Simulation summary

When the first intermediate in the aqueous cleavage of the Si-O bond of Si(OSiH3)2(OH)-OSiH3 (a cluster model of SiO2) by water (helped by H2SO4) (3 further explicit waters, etchant at 1 mol/L, its parts already together, associative path; at this point: adduct) is calculated with B3LYP-D4/C-PCM, the d(Si–O) for the bond to the leaving group is 1.748 Å. When an O atom (neighbours Ga at 1.86 Å (which has 4 O), Zn at 2.04 Å (4 O), In at 2.21 Å (5 O), In at 2.61 Å (4 O); 4.44 Å from the defect) at an O vacancy holding one H (charge 0; as H on metal; the missing O was bonded to 1 In, 1 Ga and 1 Zn; nearest metals Ga at 1.8 Å, Zn at 1.9 Å, In at 2.7 Å, Zn at 3.0 Å and Zn at 3.3 Å) in amorphous In-Ga-Zn oxide (In:Ga:Zn = 2:1:2) is calculated with HSE06 on r2SCAN geometries (remark: not checked against measurements; a learned potential made the glass; it may ionize in a larger cell; this form is never the stable one in HSE06), the isotropic ¹⁷O hyperfine constant a_iso is -115 MHz, the smallest-magnitude ¹⁷O A-tensor principal component is -108 MHz, the ¹⁷O hyperfine principal value (intermediate in magnitude) is -108 MHz and the largest-magnitude ¹⁷O A-tensor principal component is -130 MHz. When the aqueous half-reaction [RuF(H2O)5]²⁺ + e⁻ ⇌ [RuF(H2O)5]⁺ is calculated with r2SCAN-D4/SMD//B3LYP-D4 with no outer waters and a literature proton hydration energy (remark: the same calculation in ωB97M-V/SMD missed its lab check; the method's mean absolute error on like measurements is 0.26 V), the standard electrode potential vs SHE is -0.15 V. When the reaction AlI* + F* + HI(g) → AlI2* + HF(g) at a top Al atom (originally bonded to 3 F and 3 O) on fluorinated α-Al2O3(0001), with 10.2 F per nm² (in a rebuilt form of the surface, 1.37 nm² cell) is calculated with rev-vdW-DF2//r2SCAN+rVV10 (remark: not checked against measurements; a state may be metastable; the starting site has a lower form; the surface has many rebuilt forms, and lower ones may exist), the ΔE_rxn for the ligand-uptake step is 0.36 eV. We ran ωB97X-D3(BJ) on the product complex of the gas-phase reaction Si(CH3)3(NHSi(CH3)3) + SiF(OH)(OSiH3)2 → Si(CH3)3(OSiF(OSiH3)2) + Si(CH3)3(NH2) (singlet; second reactant: a molecular model of a silanol beside a fluoride; surface modeled: silica) and found that its Si–N distance (bond broken in the reaction) is 4.17 Å, its silicon-nitrogen bond order from Mayer analysis for the bond that the reaction breaks is 0.00, its H–O distance (bond broken in the reaction) is 2.16 Å, its hydrogen-oxygen bond order from Mayer analysis for the bond that the reaction breaks is 0.03, its Si–O distance (bond formed in the reaction) is 1.67 Å and its Mayer bond order of the new Si–O bond made by the reaction is 0.98. We ran DFT-LDA on Sc-doped wurtzite GaN with Sc on 25% of cation sites ((0001) growth plane, -2% biaxial strain, disorder represented by a single quasi-random Ga36Sc12N48 supercell) (remark: not checked against measurements) and found that its piezoelectrically stiffened longitudinal sound velocity along the c axis is 7.63 km/s. We ran optB88-vdW//rev-vdW-DF2 on H loss from adsorbed C2H4 to give CH2CH* and H* on the Al/Ni termination of NiAl(110) after preadsorption of 6.4 Al(CH3)/nm² (0.94 nm² of surface per periodic cell) (remark: not checked against measurements; the layer rearranges into a higher form than its reference, and a lower one may exist) and found that its reaction energy E_rxn, non-interacting separate adsorbates is 0.88 eV. We ran PBEsol on r2SCAN+rVV10 geometries on Sr in place of Hf at the 180° domain wall on (100) in polar orthorhombic (Pca21) HfO2 (with the tetragonal pattern kept and the polar layers in register, charge -2, defect at (0, 0, 0) of the non-polar parent's cell, one defect per 51 Å² of wall) (remark: not checked against measurements; uncorrected for its images' field, which can attract the wall) and found that its absolute domain-to-domain energy difference of the defect is 0.009 eV.